hydrolysis of the Sn–O bond in the SnO2 cluster model Sn(OH)3-OSn(OH)3 by H2O in aqueous solution (microsolvated by 4 additional waters, hydrolysis in pure water) was studied in PBE0-D3(BJ)/SMD//B3LYP-D4 (remark: this method missed its lab check; includes the metal's uptake of water; the metal may hold too few waters; forms with a further bridge, which can be much lower, were left out), where its ΔG(separated reactants → reactant complex) at 25 °C equals -61.0 kJ/mol, its Gibbs energy of the activated complex for tin–oxygen bond rupture minus that of the isolated reactants at 25 °C equals -22.0 kJ/mol and its ΔG of the product complex vs. separated reactants (25 °C) equals -42.9 kJ/mol.
the Si–H bond-breaking reaction of the model silicon cluster SiH(SiH3)2-H with HF2⁻ in water (1 further explicit water, etchant at 1 mol/L, associative path) was studied in LC-ωPBE-D3(BJ)/SMD//B3LYP-D4 (remark: this method missed its lab check; with so few waters the separated reactants lie too high, so the etchant seems too reactive), where its ΔG(separated reactants → reactant complex) at 25 °C equals 35.7 kJ/mol, its Gibbs free energy of the first transition state (Si-F bond formation) relative to the separated reactants at 25 °C equals 74.0 kJ/mol, its free energy of the adduct intermediate relative to the isolated reactants at 25 °C equals 70.4 kJ/mol, its Gibbs energy of the second transition state relative to the separated reactants (Si-F forms, Si-H breaks and H transfer, 25 °C) equals 97.0 kJ/mol and its ΔG of the product complex vs. separated reactants (25 °C) equals -34.4 kJ/mol.
the aqueous cleavage of the B-O bond of B(OH)2-OSi(OH)3 (a cluster model of borosilicate glass) by water (helped by H2PO4⁻) (3 further explicit waters, etchant at 1 mol/L, associative path) was studied in r2SCAN-D4/SMD//B3LYP-D4 (remark: this method missed its lab check), where its ΔG(separated reactants → reactant complex) at 25 °C equals -0.8 kJ/mol, its Gibbs free energy of the first transition state (B-O bond formation) relative to the separated reactants at 25 °C equals 18.2 kJ/mol, its Gibbs free energy of the first intermediate (adduct) relative to the separated reactants at 25 °C equals 7.9 kJ/mol, its Gibbs free energy of the second transition state (H transfer) relative to the separated reactants at 25 °C equals 4.3 kJ/mol, its relative free energy at 25 °C of the adduct formed as the second intermediate, with the sum of the isolated reactants set to zero equals 5.9 kJ/mol and its G_rel of the 3rd TS (B–O bond scission with H transfer, T = 25 °C, zero at isolated reactants) equals 18.5 kJ/mol.
Within PBE0-D3(BJ)/SMD//B3LYP-D4, the aqueous cleavage of the Si-Si bond of Si(SiH3)F2-SiH3 (a cluster model of silicon) by NH3 (3 further explicit waters, etchant at 1 mol/L, associative path) (remark: this method missed its lab check) is found to have a ΔG(separated reactants → reactant complex) at 25 °C of 29.1 kJ/mol, a Gibbs energy of the first transition state relative to the separated reactants (Si-N forms and Si-O forms, 25 °C) of 69.3 kJ/mol, a Gibbs free energy of the first intermediate (adduct) relative to the separated reactants at 25 °C of 40.5 kJ/mol, a ΔG(separated reactants → TS2) for Si–Si bond cleavage at 25 °C of 92.5 kJ/mol, a free energy of intermediate 2, with the bond cleaved and a new group on the centre, relative to the isolated reactants at 25 °C of 84.7 kJ/mol and a ΔG of the product complex vs. separated reactants (25 °C) of -83.8 kJ/mol.
the aqueous cleavage of the Si-F bond of Si(OSiH3)3-F (a cluster model of fluorinated SiO2) by water (helped by HF) (3 further explicit waters, etchant at 1 mol/L, associative path) was studied in ωB97M-V/SMD//B3LYP-D4 (remark: this method missed its lab check), where its ΔG(separated reactants → reactant complex) at 25 °C equals 24.8 kJ/mol, its free energy of the adduct intermediate relative to the isolated reactants at 25 °C equals 68.2 kJ/mol, its Gibbs energy of the Si–F cleavage transition state (TS2) at 25 °C measured from the reactants at infinite separation equals 81.2 kJ/mol and its ΔG of the product complex vs. separated reactants (25 °C) equals 46.9 kJ/mol.
Within ωB97M-V/SMD//B3LYP-D4, the aqueous cleavage of the Ge-O bond of Ge(OH)2F-OGe(OH)3 (a cluster model of GeO2) by OH⁻ (3 further explicit waters, etchant at 1 mol/L, associative path) (remark: this method missed its lab check) is found to have a ΔG(separated reactants → reactant complex) at 25 °C of -31.7 kJ/mol, a free energy of TS1 (Ge–O formation with H transfer) relative to the isolated reactants at 25 °C of -16.7 kJ/mol, a free energy of the adduct intermediate relative to the isolated reactants at 25 °C of -70.5 kJ/mol, a Gibbs energy of the Ge–O cleavage transition state (TS2) at 25 °C measured from the reactants at infinite separation of -12.8 kJ/mol and a ΔG of the product complex vs. separated reactants (25 °C) of -65.6 kJ/mol.
Within PBE0-D3(BJ)/SMD//B3LYP-D4, the aqueous cleavage of the Al-N bond of Al(OH)2(H2O)-NHAl(OH)2(H2O) (a cluster model of AlN) by H2O2 (keeping its O-O bond) (3 further explicit waters, etchant at 1 mol/L, a path on which the metal first binds the new group) (remark: this method missed its lab check; includes the metal's uptake of water; the metal may hold too few waters; forms with a further bridge, which can be much lower, were left out) is found to have a ΔG(separated reactants → reactant complex) at 25 °C of -12.3 kJ/mol, a Gibbs free energy of the first transition state (Al-O bond formation) relative to the separated reactants at 25 °C of 12.2 kJ/mol, a ΔG of the first intermediate (bond unbroken, new non-aqua ligand on the metal) vs. separated reactants at 25 °C of 5.1 kJ/mol, a ΔG(TS2, 2 H transfers) vs. separated reactants at 25 °C of 9.6 kJ/mol, a G_rel of intermediate 2 after coordination of a new non-water ligand to the metal and before bond cleavage (25 °C, reference: separated reactants) of 6.9 kJ/mol and a G_rel of the 3rd TS (Al–N bond scission with H transfer, T = 25 °C, zero at isolated reactants) of 53.8 kJ/mol.
the aqueous cleavage of the Ge-Si bond of Ge(OH)2F-SiH3 (a cluster model of SiGe) by water (3 further explicit waters, in pure water, associative path) was studied in ωB97M-V/SMD//B3LYP-D4 (remark: this method missed its lab check), where its ΔG(separated reactants → reactant complex) at 25 °C equals 16.0 kJ/mol, its free energy of TS1 with respect to the isolated reactants at 25 °C (Ge–O formation with 2 H transfers) equals 57.6 kJ/mol, its Gibbs free energy of the first intermediate (adduct) relative to the separated reactants at 25 °C equals 55.0 kJ/mol, its free energy of intermediate 2, with the bond cleaved and a new group on the centre, relative to the isolated reactants at 25 °C equals 179.0 kJ/mol, its TS3 Gibbs energy vs. free reactants (2 H transfers, 25 °C) equals 187.0 kJ/mol and its ΔG of the product complex vs. separated reactants (25 °C) equals 6.8 kJ/mol.
Within r2SCAN-D4/SMD//B3LYP-D4, the reaction of HCl with Ti(OH)3–OTi(OH)3 (model compound for TiO2) that cleaves the Ti–O linkage in aqueous solution (1 M pre-complexed etchant, +3 explicit H2O, new metal-ligand bond forms first) (remark: this method missed its lab check; includes the metal's uptake of water; the metal may hold too few waters; forms with a further bridge, which can be much lower, were left out) is found to have a ΔG(separated reactants → reactant complex) at 25 °C of -23.2 kJ/mol, a Gibbs free energy of the first transition state (Ti-Cl bond formation) relative to the separated reactants at 25 °C of -8.0 kJ/mol, a ΔG of the first intermediate (bond unbroken, new non-aqua ligand on the metal) vs. separated reactants at 25 °C of -17.8 kJ/mol, a Gibbs free energy of the second transition state (H transfer) relative to the separated reactants at 25 °C of 16.9 kJ/mol, a G_rel of intermediate 2 after coordination of a new non-water ligand to the metal and before bond cleavage (25 °C, reference: separated reactants) of 9.7 kJ/mol and a TS3 free energy vs. free reactants (Ti-O bond rupture, 25 °C) of 29.6 kJ/mol.
the aqueous cleavage of the Si-Si bond of Si(OSiH3)(SiH3)2-SiH3 (a cluster model of silicon under its native oxide) by HF (3 further explicit waters, etchant at 1 mol/L, associative path) was studied in LC-ωPBE-D3(BJ)/SMD//B3LYP-D4 (remark: this method missed its lab check), where its ΔG(separated reactants → reactant complex) at 25 °C equals 29.4 kJ/mol, its free energy of TS1 with respect to the isolated reactants at 25 °C (Si–F formation with 2 H transfers) equals 69.0 kJ/mol, its free energy of the adduct intermediate relative to the isolated reactants at 25 °C equals 58.1 kJ/mol, its Gibbs free energy of TS2 (Si–Si cleavage with 2 H transfers) relative to the separated reactants at 25 °C equals 111.2 kJ/mol and its ΔG of the product complex vs. separated reactants (25 °C) equals -58.0 kJ/mol.
Si–Si bond breaking by F⁻ attack on SiH2(OH)-SiH2OH in water (cluster model for Si) (associative pathway, 3 additional explicit waters, etchant concentration 1 mol/L) was studied in ωB97M-V/SMD//B3LYP-D4 (remark: this method missed its lab check), where its ΔG(separated reactants → reactant complex) at 25 °C equals 13.2 kJ/mol, its Gibbs free energy of the first transition state (Si-F bond formation) relative to the separated reactants at 25 °C equals 32.6 kJ/mol, its Gibbs free energy of the first intermediate (adduct) relative to the separated reactants at 25 °C equals 25.4 kJ/mol, its ΔG(separated reactants → TS2) for Si–Si bond cleavage at 25 °C equals 62.5 kJ/mol, its free energy of intermediate 2, with the bond cleaved and a new group on the centre, relative to the isolated reactants at 25 °C equals 48.3 kJ/mol and its ΔG of the product complex vs. separated reactants (25 °C) equals -95.4 kJ/mol.
Within LC-ωPBE-D3(BJ)/SMD//B3LYP-D4, the NH3-promoted aqueous-phase hydrolysis of the Si-O linkage in the Si(OH)2F-OSiH3 cluster representing SiO2 (associative pathway, 3 additional explicit waters, etchant concentration 1 mol/L) (remark: this method missed its lab check) is found to have a ΔG(separated reactants → reactant complex) at 25 °C of 9.5 kJ/mol, a free energy of TS1 (Si–O formation with H transfer) relative to the isolated reactants at 25 °C of 42.1 kJ/mol, a free energy of the adduct intermediate relative to the isolated reactants at 25 °C of 5.1 kJ/mol, a Gibbs energy of the Si–O cleavage transition state (TS2) at 25 °C measured from the reactants at infinite separation of 45.6 kJ/mol and a ΔG of the product complex vs. separated reactants (25 °C) of 14.9 kJ/mol.
aqueous-phase scission by HCl of the Ga–N linkage in the [Ga(OH)3–NH2]⁻ cluster representing GaN in basic solution (1 M pre-complexed etchant, +3 explicit H2O, new metal-ligand bond forms first) was studied in ωB97M-V/SMD//B3LYP-D4 (remark: this method missed its lab check; includes the metal's uptake of water; the metal may hold too few waters), where its ΔG(separated reactants → reactant complex) at 25 °C equals -105.9 kJ/mol, its Gibbs free energy of the first transition state (Ga-Cl bond formation) relative to the separated reactants at 25 °C equals -99.3 kJ/mol, its G(intermediate) − G(separated reactants) at 25 °C (bond intact, new non-aqua ligand on the metal) equals -105.9 kJ/mol, its Gibbs energy of the Ga–N cleavage transition state (TS2) at 25 °C measured from the reactants at infinite separation equals -75.1 kJ/mol and its ΔG of the product complex vs. separated reactants (25 °C) equals -89.6 kJ/mol.
Within ωB97M-V/SMD//B3LYP-D4, bond-breaking attack by aqueous F⁻ on the Si–O bond of the Ga-silicate model cluster Si(OH)3–OGa(OH)2(H2O) (associative pathway, 3 additional explicit waters, etchant concentration 1 mol/L) (remark: this method missed its lab check; includes the metal's uptake of water; the metal may hold too few waters; forms with a further bridge, which can be much lower, were left out) is found to have a ΔG(separated reactants → reactant complex) at 25 °C of -14.9 kJ/mol, a Gibbs free energy of the first transition state (Si-F bond formation) relative to the separated reactants at 25 °C of 53.7 kJ/mol, a free energy of the adduct intermediate relative to the isolated reactants at 25 °C of -0.4 kJ/mol, a Gibbs energy of the Si–O cleavage transition state (TS2) at 25 °C measured from the reactants at infinite separation of 10.1 kJ/mol and a ΔG of the product complex vs. separated reactants (25 °C) of -11.7 kJ/mol.
the reaction of H3PO4 with Ga(OH)2(H2O)–AsH2 (model compound for GaAs) that cleaves the Ga–As linkage in aqueous solution (explicit solvation by 6 further H2O, 1 mol dm⁻³ etchant, mechanism in which the metal first coordinates the new ligand) was studied in ωB97M-V/C-PCM//B3LYP-D4 (remark: this method missed its lab check; includes the metal's uptake of water; the metal may hold too few waters), where its ΔG(separated reactants → reactant complex) at 25 °C equals -31.7 kJ/mol, its Gibbs free energy of the first transition state (Ga-O bond formation) relative to the separated reactants at 25 °C equals -16.4 kJ/mol, its ΔG of the first intermediate (bond unbroken, new non-aqua ligand on the metal) vs. separated reactants at 25 °C equals -62.7 kJ/mol, its Gibbs free energy of the second transition state (H transfer) relative to the separated reactants at 25 °C equals 31.6 kJ/mol and its G_rel of intermediate 2 after coordination of a new non-water ligand to the metal and before bond cleavage (25 °C, reference: separated reactants) equals -0.9 kJ/mol.
Within LC-ωPBE-D3(BJ)/SMD//B3LYP-D4, the aqueous cleavage of the Si-F bond of Si(SiH3)3-F (a cluster model of silicon after a halogen's etch) by HO2⁻ (keeping its O-O bond) (associative pathway, 3 additional explicit waters, etchant concentration 1 mol/L) (remark: this method missed its lab check) is found to have a ΔG(separated reactants → reactant complex) at 25 °C of 17.5 kJ/mol, a Gibbs free energy of the first transition state (Si-O bond formation) relative to the separated reactants at 25 °C of 38.5 kJ/mol, a free energy of the adduct intermediate relative to the isolated reactants at 25 °C of -23.8 kJ/mol, a Gibbs energy of the Si–F cleavage transition state (TS2) at 25 °C measured from the reactants at infinite separation of 9.6 kJ/mol and a ΔG of the product complex vs. separated reactants (25 °C) of -17.4 kJ/mol.
aqueous Si-N scission with OH⁻ as the etching species (Si(CH3)2(NH2)-NHSiH3 cluster for SiCN) (associative pathway, 3 additional explicit waters, etchant concentration 1 mol/L) was studied in ωB97M-V/SMD//B3LYP-D4 (remark: this method missed its lab check), where its ΔG(separated reactants → reactant complex) at 25 °C equals 32.7 kJ/mol, its Gibbs free energy of the first transition state (Si-O bond formation) relative to the separated reactants at 25 °C equals 70.9 kJ/mol, its free energy of the adduct intermediate relative to the isolated reactants at 25 °C equals 63.7 kJ/mol, its ΔG_TS2 (Si-N breaking + H transfer, T = 25 °C, relative to the free reactants) equals 85.1 kJ/mol and its ΔG of the product complex vs. separated reactants (25 °C) equals -13.5 kJ/mol.
the oxidative attack of H2O2 on the In–P bond of the InCl2(H2O)–PH2 cluster model of InP in water (microsolvated by 3 additional H2O, c(etchant) = 1 mol/L, oxidation in multiple steps) was studied in ωB97M-V/C-PCM//B3LYP-D4 (remark: this method missed its lab check; includes the metal's uptake of water; the metal may hold too few waters), where its ΔG(separated reactants → reactant complex) at 25 °C equals 14.2 kJ/mol, its G(TS1) − G(separated reactants) for H transfer at 25 °C equals 82.5 kJ/mol, its Gibbs energy of the first intermediate relative to the separated reactants (with the bond whole and no new group other than water on the metal, 25 °C) equals 19.5 kJ/mol, its ΔG‡ of TS2 (In–O bond making with H transfer, 25 °C) measured from the separated reactants equals 81.7 kJ/mol, its G_rel of intermediate 2 after coordination of a new non-water ligand to the metal and before bond cleavage (25 °C, reference: separated reactants) equals 12.9 kJ/mol and its ΔG of the product complex vs. separated reactants (25 °C) equals -345.0 kJ/mol.
Within DLPNO-CCSD(T)/CBS//B3LYP-D4 plus ωB97M-V/SMD solvation, aqueous-phase Si–Cl scission of SiCl(OH)2-Cl by HF (associative pathway, 3 additional explicit waters, etchant concentration 1 mol/L) (remark: this method missed its lab check) is found to have a ΔG(separated reactants → reactant complex) at 25 °C of 21.1 kJ/mol, a free energy of TS1 with respect to the isolated reactants at 25 °C (Si–F formation with 2 H transfers) of 54.2 kJ/mol, a free energy of the adduct intermediate relative to the isolated reactants at 25 °C of 4.3 kJ/mol, a Gibbs energy of the Si–Cl cleavage transition state (TS2) at 25 °C measured from the reactants at infinite separation of 6.6 kJ/mol and a ΔG of the product complex vs. separated reactants (25 °C) of -29.6 kJ/mol.
Within PBE0-D3(BJ)/SMD//B3LYP-D4, Si–Si bond breaking by F⁻ attack on Si(SiH3)(OH)F-SiH3 in water (cluster model for Si) (associative pathway, 3 additional explicit waters, etchant concentration 1 mol/L) (remark: this method missed its lab check) is found to have a ΔG(separated reactants → reactant complex) at 25 °C of 13.6 kJ/mol, a Gibbs free energy of the first intermediate (adduct) relative to the separated reactants at 25 °C of 8.4 kJ/mol, a ΔG(separated reactants → TS2) for Si–Si bond cleavage at 25 °C of 47.9 kJ/mol, a free energy of intermediate 2, with the bond cleaved and a new group on the centre, relative to the isolated reactants at 25 °C of 34.1 kJ/mol, a TS3 Gibbs energy vs. free reactants (2 H transfers, 25 °C) of 43.8 kJ/mol and a ΔG of the product complex vs. separated reactants (25 °C) of -85.7 kJ/mol.
Within PBE0-D3(BJ)/SMD//B3LYP-D4, Si-Si bond cleavage in SiH2F-SiH3 (a cluster model of silicon) by OH⁻ in aqueous solution (associative pathway, 3 additional explicit waters, etchant concentration 1 mol/L) (remark: this method missed its lab check) is found to have a ΔG(separated reactants → reactant complex) at 25 °C of 39.5 kJ/mol, a Gibbs free energy of the first intermediate (adduct) relative to the separated reactants at 25 °C of -14.1 kJ/mol, a ΔG(separated reactants → TS2) for Si–Si bond cleavage at 25 °C of 2.7 kJ/mol, a free energy of intermediate 2, with the bond cleaved and a new group on the centre, relative to the isolated reactants at 25 °C of -4.5 kJ/mol and a ΔG of the product complex vs. separated reactants (25 °C) of -101.8 kJ/mol.
Within LC-ωPBE-D3(BJ)/SMD//B3LYP-D4, the aqueous cleavage of the Si-C bond of Si(CH2SiH3)2(OH)-CH2SiH3 (a cluster model of SiC or SiCO) by HF2⁻ (3 further explicit waters, etchant at 1 mol/L, associative path) (remark: this method missed its lab check) is found to have a ΔG(separated reactants → reactant complex) at 25 °C of 21.8 kJ/mol, a Gibbs free energy of the first transition state (Si-F bond formation) relative to the separated reactants at 25 °C of 85.1 kJ/mol, a free energy of the adduct intermediate relative to the isolated reactants at 25 °C of 67.6 kJ/mol, a free energy of the second transition state (Si–C bond breaking and hydrogen transfer) relative to the isolated reactants at 25 °C of 172.2 kJ/mol and a ΔG of the product complex vs. separated reactants (25 °C) of -65.8 kJ/mol.
the Si-N cleavage reaction in silicon nitride wet etching by aqueous HF2⁻ (model cluster Si(OH)F2-NHSiH3) (associative pathway, 3 additional explicit waters, etchant concentration 1 mol/L) was studied in DLPNO-CCSD(T)/CBS//B3LYP-D4 plus ωB97M-V/SMD solvation (remark: this method missed its lab check), where its ΔG(separated reactants → reactant complex) at 25 °C equals 16.4 kJ/mol, its Gibbs free energy of the first transition state (Si-F bond formation) relative to the separated reactants at 25 °C equals 25.6 kJ/mol, its Gibbs free energy of the first intermediate (adduct) relative to the separated reactants at 25 °C equals 1.4 kJ/mol, its Gibbs free energy of the second transition state (H transfer) relative to the separated reactants at 25 °C equals 6.0 kJ/mol, its relative free energy at 25 °C of the adduct formed as the second intermediate, with the sum of the isolated reactants set to zero equals -6.9 kJ/mol and its ΔG of the product complex vs. separated reactants (25 °C) equals -51.2 kJ/mol.
Within ωB97M-V/SMD//B3LYP-D4, the hydrolysis of the Si–F bond of Si(OH)F2-F in water (microsolvated by 3 additional waters, in pure water, associative channel) (remark: this method missed its lab check) is found to have a ΔG(separated reactants → reactant complex) at 25 °C of 10.2 kJ/mol, a Gibbs free energy of the first transition state (Si-O bond formation) relative to the separated reactants at 25 °C of 22.1 kJ/mol, a Gibbs free energy of the first intermediate (adduct) relative to the separated reactants at 25 °C of 6.5 kJ/mol, a relative free energy at 25 °C of the adduct formed as the second intermediate, with the sum of the isolated reactants set to zero of 9.0 kJ/mol, a TS3 free energy vs. free reactants (Si-F bond rupture, 25 °C) of 32.3 kJ/mol and a ΔG of the product complex vs. separated reactants (25 °C) of 13.9 kJ/mol.